According to PET-OMAD-S (machine-learned potential), tetragonal Ag2CuAuGa8 [I4/mmm] has a B_0 of 77 GPa.